DFT results

| Compound | Symmetry | Case | Theory | Remark | Result |
|---|---|---|---|---|---|
| wurtzite zinc(II) sulfide | - | -1.2% uniaxial deformation along [11-20] | LDA | - | E_strained − E_unstrained 0.817 meV atom⁻¹; uniaxial normal stress (compression negative) -1.165 GPa |
| ScBiO3 | Cc, #9 | (100) biaxial strain, ε = +1.5% | PBEsol | - | E_strained − E_unstrained 3.427 meV atom⁻¹; mean in-plane normal stress in the tension-positive convention 2.651 GPa |
| NaInSe2 | P-3m1, #164 | (0001) biaxial strain, ε = -2% | PBEsol | - | E_strained − E_unstrained 6.756 meV atom⁻¹; mean in-plane normal stress in the tension-positive convention -2.337 GPa |
| NaIrTe2 | P63/mmc, #194 | (0001) biaxial strain, ε = -0.75% | MS1 | - | E_strained − E_unstrained 1.362 meV atom⁻¹; mean in-plane normal stress in the tension-positive convention -1.060 GPa |
| ordered Ba0.8Sr0.2Te | R-3m, #166 | +1.2% uniaxial deformation along [0001] | SevenNet-0 (machine-learned potential) | - | E_strained − E_unstrained 0.411 meV atom⁻¹; uniaxial normal stress (compression negative) 0.262 GPa |
| CsZnTlF4 | I4mm | +2% uniaxial strain along [001] | r2SCAN | - | E_strained − E_unstrained 0.755 meV atom⁻¹; uniaxial normal stress (compression negative) 0.637 GPa |
| Pb4SSe2Te | P2/m | -0.8% biaxial strain in the (001) plane | BEEF-vdW | - | E_strained − E_unstrained 0.856 meV atom⁻¹; mean in-plane normal stress in the tension-positive convention -0.528 GPa |
| Cd5S3Te2 | I-4m2 | -1.5% uniaxial strain along [001] | rev-vdW-DF2 | - | E_strained − E_unstrained 0.443 meV atom⁻¹; uniaxial normal stress (compression negative) -0.283 GPa |
| Ti2Sn2Te3SSe4 | P1, #1 | sheared by +3.6% between the [010] and [001] axes | optPBE-vdW | - | E_strained − E_unstrained 1.325 meV atom⁻¹; shear stress τ 0.358 GPa |
| MnFeInGa | Pmmm, #47 | (010) biaxial strain, ε = -1% | SevenNet-l3i5 (machine-learned potential) | doubtful: it relaxed to a cell whose proportions differ from the given one's by over 8% | E_strained − E_unstrained 0.817 meV atom⁻¹; mean in-plane normal stress in the tension-positive convention -0.901 GPa |
| In4AlSb3P2 | Cm | +1% biaxial strain in the (001) plane, other dimensions held | r2SCAN | - | E_strained − E_unstrained 2.267 meV atom⁻¹; mean in-plane normal stress in the tension-positive convention 1.185 GPa |
| magnesium aluminum oxide spinel | - | uniaxial ε_[110] = +1.6%, ε_⊥ = 0 | PBEsol | - | E_strained − E_unstrained 2.396 meV atom⁻¹; uniaxial normal stress (compression negative) 5.435 GPa |
| MgLi2SiTe4 | I-42m, #121 | -2% uniaxial deformation along [100] | r2SCAN+SOC | - | E_strained − E_unstrained 0.837 meV atom⁻¹; uniaxial normal stress (compression negative) -0.427 GPa |
| CuSi2P3 | Imm2, #44 | (100) biaxial strain, ε = -3% | mBEEF | - | E_strained − E_unstrained 23.27 meV atom⁻¹; mean in-plane normal stress in the tension-positive convention -7.147 GPa |
| Ba2LaTaO6 | R-3, #148 | +2.4% uniaxial deformation along [1-100] | MACE-MPA-0 (machine-learned potential) | doubtful: the cells may differ in a second way, such as a distortion that only some of them made, so their differences needn't come from the stated change | E_strained − E_unstrained 2.441 meV atom⁻¹; uniaxial normal stress (compression negative) 2.824 GPa |
| In2BiSbS6 | Pmn21, #31 | +1.5% biaxial strain in (100), no Poisson relaxation | r2SCAN | - | E_strained − E_unstrained 2.009 meV atom⁻¹; mean in-plane normal stress in the tension-positive convention 0.833 GPa |
| K3TaSeTe3 | R3m, #160 | +2.4% uniaxial deformation along [1-100] | PBEsol | - | E_strained − E_unstrained -0.503 meV atom⁻¹; uniaxial normal stress (compression negative) -0.157 GPa |
| Ag2ZnPbS4 | I-4, #82 | -1.5% biaxial strain in (001), no Poisson relaxation | PBEsol | - | E_strained − E_unstrained 4.547 meV atom⁻¹; mean in-plane normal stress in the tension-positive convention -2.187 GPa |
| beta-cristobalite SiO2 | I-42d | +0.8% biaxial strain in the (001) plane | PBEsol | - | E_strained − E_unstrained 0.161 meV atom⁻¹; mean in-plane normal stress in the tension-positive convention 0.322 GPa |
| Mg2CdHgTe4 | P3m1, #156 | (0001) biaxial strain, ε = -1% | WC | - | E_strained − E_unstrained 1.559 meV atom⁻¹; mean in-plane normal stress in the tension-positive convention -0.680 GPa |
| ordered Ge0.25Si0.75C | P-4m2, #115 | -3% uniaxial deformation along [001] | GFN1-xTB (tight binding) | - | E_strained − E_unstrained 7.564 meV atom⁻¹; uniaxial normal stress (compression negative) -6.875 GPa |
| Na3Ag2AuF6 | C2/m, #12 | (001) biaxial strain, ε = +0.8% | r2SCAN | - | E_strained − E_unstrained 0.336 meV atom⁻¹; mean in-plane normal stress in the tension-positive convention 0.436 GPa |
| ordered SnSe0.75Te0.25 | R-3m, #166 | (0001) biaxial strain, ε = +0.75% | PET-OMat-S (machine-learned potential) | - | E_strained − E_unstrained 0.546 meV atom⁻¹; mean in-plane normal stress in the tension-positive convention 0.426 GPa |
| Ba2Cu3AgO4 | C2/m, #12 | -1% uniaxial deformation along [010] | PBEsol | - | E_strained − E_unstrained 0.432 meV atom⁻¹; uniaxial normal stress (compression negative) -0.845 GPa |
| hawleyite (cadmium(II) sulfide) | - | (110) biaxial strain, ε = +0.5% | PBEsol | - | E_strained − E_unstrained 0.243 meV atom⁻¹; mean in-plane normal stress in the tension-positive convention 0.454 GPa |
| MgHg6Te7 | R3m, #160 | -1.6% uniaxial deformation along [0001] | r2SCAN | - | E_strained − E_unstrained 1.458 meV atom⁻¹; uniaxial normal stress (compression negative) -0.810 GPa |
| Cd2SiS4 | I-42m, #121 | +3% uniaxial deformation along [100] | PBEsol | - | E_strained − E_unstrained 1.996 meV atom⁻¹; uniaxial normal stress (compression negative) 0.916 GPa |
| Ta2CrIr | P4/mmm, #123 | -3.6% biaxial strain in (001), no Poisson relaxation | PET-OMAD-S (machine-learned potential) | - | E_strained − E_unstrained 69.17 meV atom⁻¹; mean in-plane normal stress in the tension-positive convention -21.84 GPa |
| Na3AuO | Pm-3m, #221 | +3% biaxial strain in (001), no Poisson relaxation | r2SCAN | - | E_strained − E_unstrained 8.777 meV atom⁻¹; mean in-plane normal stress in the tension-positive convention 2.348 GPa |
| yttrium sulfide fluoride | Pnma, #62 | -3% biaxial strain in (001), no Poisson relaxation | r2SCAN+D3(BJ) | - | E_strained − E_unstrained 16.50 meV atom⁻¹; mean in-plane normal stress in the tension-positive convention -4.685 GPa |
| 2H β-gallium(II) selenide | - | +2% biaxial strain in (10-10), no Poisson relaxation | r2SCAN+D3(BJ) | - | E_strained − E_unstrained 4.378 meV atom⁻¹; mean in-plane normal stress in the tension-positive convention 1.342 GPa |
| ordered AlP0.4As0.6 | I-4m2, #119 | (110) biaxial strain, ε = +1% | PET-MAD-S 1.6 (machine-learned potential) | - | E_strained − E_unstrained 1.552 meV atom⁻¹; mean in-plane normal stress in the tension-positive convention 1.107 GPa |